Simulation summary

When Ir on In's site in ZnInGaO4 (R3m) (ordered model, neutral, 1e20 defects/cm³) is calculated with PBEsol (partly with r2SCAN force constants) + T-matrix and Boltzmann transport (remark: the same calculation in r2SCAN missed its lab check; the real, disordered material conducts heat much less well), the average rate of phonon scattering by defects at 0.5 THz is 0.014 ns⁻¹, the average rate of phonon scattering by defects at 1 THz is 0.19 ns⁻¹, the average rate of phonon scattering by defects at 1.5 THz is 0.75 ns⁻¹, the average rate of phonon scattering by defects at 2 THz is 1.9 ns⁻¹, the average rate of phonon scattering by defects at 3 THz is 19 ns⁻¹ and the average rate of phonon scattering by defects at 4 THz is 25 ns⁻¹.
We ran HSE06 (partly with r2SCAN force constants) + T-matrix and Boltzmann transport on a vanadium dopant on a Zn site in ZnO (zinc monoxide) (defect charge +1, spin moment 2 μB, concentration 1·10²⁰ cm⁻³, neglecting scattering by free electrons and holes) (remark: the same calculation in r2SCAN missed its lab check on dopants that give free carriers; the defect's scattering is probably a little low; leaves out scattering by the defect's spin or reorientation) and found that its average rate of phonon scattering by defects at 1.5 THz is 0.39 ns⁻¹, its average rate of phonon scattering by defects at 2 THz is 1.1 ns⁻¹, its average rate of phonon scattering by defects at 3 THz is 13 ns⁻¹ and its average rate of phonon scattering by defects at 4 THz is 12 ns⁻¹.
When a Na dopant on a C site in zinc-blende carborundum (q = +2, spin 1/2, with off-center relaxation of Na, defects at 1×10²⁶ m⁻³, phonon-electron scattering omitted) is calculated with PBEsol (partly with r2SCAN force constants) + T-matrix and Boltzmann transport (remark: the same calculation in r2SCAN missed its lab check on dopants that give free carriers; the defect's scattering is probably a little low; leaves out scattering by the defect's spin or reorientation; from a small supercell, whose images affect the defect strongly; rough, as an atom is too loosely held to be harmonic), the average rate of phonon scattering by defects at 2 THz is 0.74 ns⁻¹, the average rate of phonon scattering by defects at 3 THz is 20 ns⁻¹, the average rate of phonon scattering by defects at 4 THz is 56 ns⁻¹, the average rate of phonon scattering by defects at 6 THz is 120 ns⁻¹, the average rate of phonon scattering by defects at 8 THz is 150 ns⁻¹ and the average rate of phonon scattering by defects at 12 THz is 140 ns⁻¹.